Calculated properties

SrZrO3/SrZr0.25Sn0.75O3 on SrZr0.25Sn0.75O3(001) by a dielectric-dependent hybrid+SOC -> valence band offset (SrZrO3 relative to SrZr0.25Sn0.75O3) 0.0756 eV, computed band gap Eg of SrZrO3 5.91 eV, computed band gap Eg of SrZr0.25Sn0.75O3 5.33 eV
Sr0.5Pb0.5HfO3/BaZrO3 on BaZrO3(001) by a dielectric-dependent hybrid+SOC -> valence band offset (Sr0.5Pb0.5HfO3 relative to BaZrO3) 0.825 eV, computed band gap Eg of Sr0.5Pb0.5HfO3 4.47 eV, computed band gap Eg of BaZrO3 5.16 eV
SrHf0.75Zr0.25O3/SrTi0.75Hf0.25O3 interface (substrate: PbHf0.25Ti0.75O3(001)) by a dielectric-dependent hybrid+SOC -> valence band offset (SrHf0.75Zr0.25O3 relative to SrTi0.75Hf0.25O3) -0.472 eV, computed band gap Eg of SrHf0.75Zr0.25O3 6.16 eV, computed band gap Eg of SrTi0.75Hf0.25O3 3.70 eV
β-Ga1.75Al0.25O3/β-Ga2O3 interface (substrate: β-Al0.75In0.5Ga0.75O3(010)) by a dielectric-dependent hybrid+SOC (remark: this method failed a lab check: barrier for holes) -> valence band offset (β-Ga1.75Al0.25O3 relative to β-Ga2O3) 0.0324 eV
LaScO3/CaTi0.25Zr0.75O3 interface (substrate: CaTi0.25Zr0.75O3(001)) by a dielectric-dependent hybrid+SOC -> valence band offset (LaScO3 relative to CaTi0.25Zr0.75O3) 0.368 eV, computed band gap Eg of LaScO3 6.21 eV, computed band gap Eg of CaTi0.25Zr0.75O3 4.99 eV
β-Ga1.75Al0.25O3/β-AlGaO3 interface (substrate: β-AlGaO3(001)) by a dielectric-dependent hybrid+SOC (remark: this method failed a lab check: barrier for holes) -> valence band offset (β-Ga1.75Al0.25O3 relative to β-AlGaO3) 0.110 eV
β-In0.5Al1.5O3/β-Ga1.75In0.25O3 interface (substrate: β-Ga2O3(−201)) by a dielectric-dependent hybrid+SOC (remark: this method failed a lab check: barrier for holes) -> valence band offset (β-In0.5Al1.5O3 relative to β-Ga1.75In0.25O3) -0.200 eV
Si/Si0.6875Ge0.1875Sn0.125 interface (substrate: Si0.6875Ge0.1875Sn0.125(001)) by HSE06+SOC -> valence band offset (Si relative to Si0.6875Ge0.1875Sn0.125) -0.214 eV, computed band gap Eg of Si 0.586 eV, computed band gap Eg of Si0.6875Ge0.1875Sn0.125 0.807 eV
In0.25Al0.75N/In0.125Al0.875N on GaN(0001) by HSE06+SOC (remark: this method failed a lab check: barrier for holes) -> valence band offset (In0.25Al0.75N relative to In0.125Al0.875N) 0.199 eV
ZnO/Mg0.3125Cd0.125Zn0.5625O interface (substrate: ZnO(10−10)) by HSE06+SOC (remark: this method failed a lab check: barrier for holes) -> valence band offset (ZnO relative to Mg0.3125Cd0.125Zn0.5625O) 0.190 eV
GaAs/In0.25Ga0.75As0.0625P0.9375 interface (substrate: GaAs(001)) by HSE06+SOC -> valence band offset (GaAs relative to In0.25Ga0.75As0.0625P0.9375) 0.352 eV, computed band gap Eg of GaAs 1.30 eV
In0.1875Al0.5625Ga0.25N/Ga0.8125Al0.1875N interface (substrate: GaN(10−10)) by HSE06+SOC (remark: this method failed a lab check: barrier for holes) -> valence band offset (In0.1875Al0.5625Ga0.25N relative to Ga0.8125Al0.1875N) -0.0906 eV
Y0.5La0.5InO3/Pb0.5Sr0.5SnO3 interface (substrate: Pb0.5Sr0.5SnO3(001)) by a dielectric-dependent hybrid+SOC -> valence band offset (Y0.5La0.5InO3 relative to Pb0.5Sr0.5SnO3) -0.286 eV, computed band gap Eg of Y0.5La0.5InO3 4.78 eV, computed band gap Eg of Pb0.5Sr0.5SnO3 3.29 eV
β-Ga1.25Al0.75O3/β-Ga1.5Al0.5O3 interface (substrate: β-Al1.5Ga0.5O3(−201)) by a dielectric-dependent hybrid+SOC (remark: this method failed a lab check: barrier for holes) -> valence band offset (β-Ga1.25Al0.75O3 relative to β-Ga1.5Al0.5O3) -0.0972 eV
Al0.1875Ga0.8125N/In0.125Al0.5Ga0.375N on Al0.1875Ga0.8125N(10−10) by HSE06+SOC (remark: this method failed a lab check: barrier for holes) -> valence band offset (Al0.1875Ga0.8125N relative to In0.125Al0.5Ga0.375N) 0.00472 eV
BaTi0.5Hf0.5O3/BaSn0.5Hf0.5O3 interface (substrate: Ba0.5Pb0.5Hf0.5Ti0.5O3(001)) by a dielectric-dependent hybrid+SOC -> valence band offset (BaTi0.5Hf0.5O3 relative to BaSn0.5Hf0.5O3) 0.495 eV, computed band gap Eg of BaTi0.5Hf0.5O3 4.24 eV, computed band gap Eg of BaSn0.5Hf0.5O3 6.88 eV
Ge/Al0.3125Ga0.6875As0.625P0.375 interface (substrate: Ge(110)) by HSE06+SOC -> valence band offset (Ge relative to Al0.3125Ga0.6875As0.625P0.375) 0.908 eV, computed band gap Eg of Ge 0.716 eV, computed band gap Eg of Al0.3125Ga0.6875As0.625P0.375 1.95 eV
SrHfO3/CaHfO3 interface (substrate: KTaO3(001)) by a dielectric-dependent hybrid+SOC -> valence band offset (SrHfO3 relative to CaHfO3) -0.0602 eV, computed band gap Eg of SrHfO3 6.31 eV, computed band gap Eg of CaHfO3 6.70 eV
SrZrO3/SrSnO3 on SrZrO3(001) by a dielectric-dependent hybrid+SOC -> valence band offset (SrZrO3 relative to SrSnO3) 0.0692 eV, computed band gap Eg of SrZrO3 5.93 eV, computed band gap Eg of SrSnO3 4.02 eV
β-Ga0.75Al1.25O3/β-Ga0.5Al1.5O3 interface (substrate: β-Al0.5Ga1.5O3(001)) by a dielectric-dependent hybrid+SOC (remark: this method failed a lab check: barrier for holes) -> valence band offset (β-Ga0.75Al1.25O3 relative to β-Ga0.5Al1.5O3) 0.0996 eV
Ga0.6875Al0.3125N/Ga0.75Al0.25N interface (substrate: GaN(0001)) by HSE06+SOC (remark: this method failed a lab check: barrier for holes) -> valence band offset (Ga0.6875Al0.3125N relative to Ga0.75Al0.25N) -0.0395 eV
BaTiO3/BaSnO3 interface (substrate: PrScO3(001)) by a dielectric-dependent hybrid+SOC -> valence band offset (BaTiO3 relative to BaSnO3) 0.911 eV, computed band gap Eg of BaTiO3 3.13 eV, computed band gap Eg of BaSnO3 3.55 eV
In0.1875Al0.5Ga0.3125N/Ga0.875In0.125N interface (substrate: ZnO(0001)) by HSE06+SOC (remark: this method failed a lab check: barrier for holes) -> valence band offset (In0.1875Al0.5Ga0.3125N relative to Ga0.875In0.125N) -0.284 eV
Ge/Al0.0625Ga0.9375P0.6875Sb0.3125 interface (substrate: GaAs(110)) by HSE06+SOC -> valence band offset (Ge relative to Al0.0625Ga0.9375P0.6875Sb0.3125) 0.445 eV, computed band gap Eg of Ge 0.711 eV, computed band gap Eg of Al0.0625Ga0.9375P0.6875Sb0.3125 1.48 eV
Hg0.1875Zn0.6875Cd0.125Te/InAs0.25P0.4375Sb0.3125 on CdSe0.75Te0.25(110) by HSE06+SOC -> valence band offset (Hg0.1875Zn0.6875Cd0.125Te relative to InAs0.25P0.4375Sb0.3125) -0.194 eV, computed band gap Eg of Hg0.1875Zn0.6875Cd0.125Te 1.31 eV, computed band gap Eg of InAs0.25P0.4375Sb0.3125 0.194 eV
Ba0.5Ca0.5Zr0.75Ge0.25O3/SrSnO3 on AgNbO3(001) by a dielectric-dependent hybrid+SOC -> valence band offset (Ba0.5Ca0.5Zr0.75Ge0.25O3 relative to SrSnO3) 0.460 eV, computed band gap Eg of Ba0.5Ca0.5Zr0.75Ge0.25O3 5.74 eV, computed band gap Eg of SrSnO3 4.66 eV
Ga0.8125Al0.1875N/In0.1875Al0.3125Ga0.5N interface (substrate: Ga0.8125Al0.1875N(10−10)) by HSE06+SOC (remark: this method failed a lab check: barrier for holes) -> valence band offset (Ga0.8125Al0.1875N relative to In0.1875Al0.3125Ga0.5N) -0.0170 eV
SrSnO3/Pb0.5Sr0.5SnO3 interface (substrate: SrSnO3(001)) by a dielectric-dependent hybrid+SOC -> valence band offset (SrSnO3 relative to Pb0.5Sr0.5SnO3) -1.07 eV, computed band gap Eg of SrSnO3 4.28 eV, computed band gap Eg of Pb0.5Sr0.5SnO3 3.32 eV
KNbO3/LaAl0.25Sc0.75O3 on SrTiO3(001) by a dielectric-dependent hybrid+SOC -> valence band offset (KNbO3 relative to LaAl0.25Sc0.75O3) -0.121 eV, computed band gap Eg of KNbO3 2.98 eV, computed band gap Eg of LaAl0.25Sc0.75O3 6.29 eV
Ga0.875Al0.125N/In0.1875Al0.6875Ga0.125N interface (substrate: GaN(0001)) by HSE06+SOC (remark: this method failed a lab check: barrier for holes) -> valence band offset (Ga0.875Al0.125N relative to In0.1875Al0.6875Ga0.125N) 0.222 eV
PbZrO3/LaSc0.25Y0.75O3 on BaSnO3(001) by a dielectric-dependent hybrid+SOC -> valence band offset (PbZrO3 relative to LaSc0.25Y0.75O3) 0.780 eV, computed band gap Eg of PbZrO3 3.52 eV, computed band gap Eg of LaSc0.25Y0.75O3 6.69 eV
K0.5Na0.5Nb0.5Sb0.5O3/CaSnO3 on BiAl0.25Sc0.75O3(001) by a dielectric-dependent hybrid+SOC -> valence band offset (K0.5Na0.5Nb0.5Sb0.5O3 relative to CaSnO3) 0.318 eV, computed band gap Eg of K0.5Na0.5Nb0.5Sb0.5O3 4.77 eV, computed band gap Eg of CaSnO3 4.93 eV